First-principles data

Within r2SCAN + Kubo-Greenwood on PBEsol geometries, site-exchange disorder in Al3 Ru2 [I4/mmm, #139] (Bragg–Williams S = 0.00 (1 perfect order, 0 complete disorder), ferromagnetic initial moments, no thermal vibrations, orientationally averaged, spin-up and spin-down channels conducting in parallel) (remark: not checked against measurements; spin mixing could raise it; the lattice partly rebuilt itself on relaxing; a cell changed shape, which a film might not allow; this functional tends to overestimate metals' moments; relaxed without spin) is found to have a ρ_0 of 225 μΩ·cm. Copper atoms randomly occupying tantalum lattice sites in tantalum metal [Im-3m, #229] (mean over directions with stationary atoms, 6.0 defects for every 100 sites of the host lattice) was studied in r2SCAN + Kubo-Greenwood on PBEsol geometries, where its ρ_0 equals 28.1 μΩ·cm and its concentration-normalised residual resistivity of the defects equals 4.7 μΩ cm per % of sites. Randomly placed Sn atoms on Mo sites in Mo [Im-3m] (6.0 per 100 lattice sites, atoms at rest, averaged over directions) was studied in PBEsol + Kubo-Greenwood, where its ρ_0 equals 47.1 μΩ·cm and its concentration-normalised residual resistivity of the defects equals 7.9 μΩ cm per % of sites. a-W45Si30C25 (melt-quench model, fixed atomic positions) was studied in r2SCAN + Kubo-Greenwood on PBEsol geometries (remark: this method missed its lab check on glasses; some light atoms bonded to each other; not fully relaxed; a learned potential made the glass), where its ρ_res equals 234 μΩ·cm. Within r2SCAN + Kubo-Greenwood on PBEsol geometries, a-Ru54Si36N10 (melt-quench model, fixed atomic positions) (remark: this method missed its lab check on glasses; quenched so fast that a real film may be bonded otherwise; a learned potential made the glass) is found to have a ρ_res of 253 μΩ·cm. Iodine atoms randomly occupying aluminum lattice sites in aluminum [Fm-3m, #225] (mean over directions with stationary atoms, 2.9 defects for every 100 sites of the host lattice) was studied in r2SCAN + Kubo-Greenwood on PBEsol geometries (remark: many defects may have changed form on relaxing; a cell changed shape, which a film might not allow), where its ρ_0 equals 11.3 μΩ·cm and its concentration-normalised residual resistivity of the defects equals 3.9 μΩ cm per % of sites. amorphous Ru30Al45N25 (melt-quenched, atoms at rest) was studied in PBEsol + Kubo-Greenwood (remark: the same calculation in r2SCAN missed its lab check on glasses; the true value may be far higher, owing to localization; its elements have begun to separate, so it may depend on the cell's size; not fully relaxed; a learned potential made the glass), where its ρ_res equals 421 μΩ·cm. Within r2SCAN + Kubo-Greenwood on PBEsol geometries, molybdenum atoms randomly occupying copper lattice sites in copper [Fm-3m, #225] (2.9 per 100 host sites, ferromagnetic initial configuration, static lattice, directionally averaged, two-current model) (remark: over 15% unsure, as the sampled cells differ; spin mixing could raise it; this functional tends to overestimate metals' moments; relaxed without spin) is found to have a ρ_0 of 40.4 μΩ·cm and a concentration-normalised residual resistivity of the defects of 14 μΩ cm per % of sites. Magnesium atoms randomly occupying ruthenium lattice sites in ruthenium aluminide [Pm-3m, #221] (c = 2.8/100 per lattice site, or 6% relative to Ru sites only, static ions, directional average) was studied in PBEsol + Kubo-Greenwood, where its ρ_0 equals 23.6 μΩ·cm and its concentration-normalised residual resistivity of the defects equals 8.3 μΩ cm per % of sites. Within LDA + Kubo-Greenwood on PBEsol geometries, a-Ru36Al24O40 (melt-quench model, fixed atomic positions) (remark: the same calculation in r2SCAN missed its lab check on glasses; the true value may be far higher, owing to localization; its elements have begun to separate, so it may depend on the cell's size; a learned potential made the glass) is found to have a ρ_res of 429 μΩ·cm.